## ScZrV$_2$P$_2$ in #107
GGA-PBEsol results
bulk modulus: 169 GPa

## Mg2BeHgZn2Te6 in C2
GGA-PBEsol results
bulk modulus: 45 GPa

## RbKSe in #131
GGA-PBEsol results
bulk modulus: 16 GPa

## TaNb$_3$P$_3$N in #8
PET-OMAD-S (machine-learned potential) results
bulk modulus: 209 GPa

## HfVC in #31
PET-OMat-S (machine-learned potential) results
bulk modulus: 190 GPa

## Sc2IrGa in Fm-3m
r²SCAN results
bulk modulus: 129 GPa

## CaRh$_2$GaSi in #107
GGA-PBEsol results
bulk modulus: 116 GPa

## Sr$_2$K$_2$NiO$_2$Te$_2$ in #139
MACE-MPA-0 (machine-learned potential) results
remark: not the ground state
bulk modulus: 32 GPa

## RuCuBi2O6 in R3
GGA-PBEsol results
remark: not the ground state
bulk modulus: 72 GPa

## Ga$_5$NAs$_4$ in #44
GGA-PBEsol results
bulk modulus: 79 GPa

## Al7P2Sb5 in R3m
GGA-PBEsol results
bulk modulus: 60 GPa

## La$_2$Zn$_2$AsSbO$_2$ in #99
PET-MAD-S 1.6 (machine-learned potential) results
bulk modulus: 65 GPa

## Rb$_2$Ca$_2$H$_4$ClF in #139
rVV10 results
bulk modulus: 32 GPa

## CsClBr$_6$ in #166
GGA-PBEsol results
bulk modulus: 10 GPa

## Ti$_2$Sn$_3$C$_5$ in #156
PET-MAD-S 1.6 (machine-learned potential) results
bulk modulus: 141 GPa

## ScCuTe$_2$ in #113
GAM results
bulk modulus: 36 GPa

## ScYN$_2$ in #164
GGA-PBEsol results
bulk modulus: 188 GPa

## MgTaN$_2$ in #166
PET-OMat-S (machine-learned potential) results
bulk modulus: 210 GPa

## Li₂LuYSe₄ in P2/m
GGA-PBEsol results
bulk modulus: 46 GPa

## Rb$_2$Fe$_3$IrAs$_4$ in #21
PET-OMat-S (machine-learned potential) results
bulk modulus: 40 GPa

## ScZrNi$_2$ in #225
GGA-PBEsol results
bulk modulus: 136 GPa

## BaSrBiF in #129
LDA results
bulk modulus: 33 GPa

## Fe$_2$PdAl$_3$ in #164
MACE-MPA-0 (machine-learned potential) results
bulk modulus: 138 GPa

## SrAg$_2$GeS$_3$Se in #1
GGA-PBEsol results
bulk modulus: 48 GPa

## CoPt$_2$Ni$_2$ in #107
EAM (force field) results
bulk modulus: 200 GPa

## Mo3In in P4/mmm
optB88-vdW results
bulk modulus: 164 GPa

## In$_3$PBi$_2$ in #156
GGA-PBEsol results
bulk modulus: 41 GPa

## ScAsS3Se in P1
SevenNet-l3i5 (machine-learned potential) results
bulk modulus: 22 GPa

## Mn$_2$PtPd in #123
HSE06 results
remark: not the ground state
bulk modulus: 137 GPa

## RbNaZnSe$_2$ in #119
PET-OMat-S (machine-learned potential) results
bulk modulus: 21 GPa

## BaSn$_2$S$_3$ in #164
PET-MAD-S 1.6 (machine-learned potential) results
bulk modulus: 48 GPa

## Sr$_2$NiCuSb$_2$ in #187
GGA-PBEsol results
bulk modulus: 59 GPa